We ran hybrid DFT (HSE06) on a substitutional Cu impurity in germanium (at the measured lattice, charge 0, spin 1/2, about Cs symmetry, nucleus: Ge with 4 Ge at 2.45 to 2.46 Å, 3.99 Å from the atom with the most spin, mean of 2 alike) (remark: probably depends on the cell's size; sensitive to the k-mesh; rough, as it's sensitive to the k-mesh; the isotropic part lacks core polarization) and found that its isotropic ⁷³Ge hyperfine coupling a is -4.27 MHz and its axial ⁷³Ge hyperfine coupling b (A∥ = a + 2b) is -2.53 MHz.